OH-terminated α-cristobalite SiO2(101) with 4.9 single Si-OH groups per nm², band of the bend of OH bonded to Hf and Si (one mode per cell) at the reacting site before the step O-HfCl3* + H2O → O-HfCl2(OH)* + HCl (earlier: HfCl4 binds at O-H and loses Cl as HCl), 1.6 nm² supercell; rev-vdW-DF2 (remark: not checked against measurements); out-of-plane IR intensity per cell: 100 km/mol
Si(100)-(2×1), with one NH2 and one H on each dimer, and every NH2 on the same side of the row, band of the rock of CH3 bonded to Si (the 3rd highest in wavenumber of 3 such; 2 modes per cell) at the reacting site after the step N-H* + SiMe3(NMe2) → N-SiMe3* + HNMe2, 1.2 nm² cell; r2SCAN+rVV10 (remark: not checked against measurements; this method's intensities are noisy on Si and Ge, and weak ones by twofold or more; the product may have lower forms); out-of-plane IR intensity per cell: 0.2 km/mol
β-Si3N4(0001) surface terminated with 6.0 NH2 and 6.0 NH per nm², band of the antisymmetric Si-N stretch of NH bonded to two Si (mixed with the bend of NH bonded to two Si; one mode per cell) at the reacting site after the step N-H* + MoCl5 → N-MoCl4* + HCl, 1.5 nm² supercell; PBEsol (remark: not checked against measurements; the product may have lower forms; less sure, as it couples to atoms that were held); out-of-plane IR intensity per cell: 0.0 km/mol